Calculated properties

initially bare NiSi(010), in the setting Pnma, whose b is the shortest axis, after adsorbing 14.2 H per nm² (1.13 nm² cell) was studied in r2SCAN+rVV10 (remark: a rebuilt layer, which a real surface needn't reach; the starting surface has a lower form), where its number of back bonds broken in the simulation cell equals 4.